According to r²SCAN, a neutral Al vacancy (VAl) in AlInSb2 in P3m1 (36 atoms per supercell, pure elements as reference) (remark: doubtful: it includes the strain energy of another functional's geometry) has a ΔEf of 2.64 eV.
According to PBE, Co2IrTa in P4/mmm has a lattice constant a of 3.764 Å and a cell length c of 3.712 Å.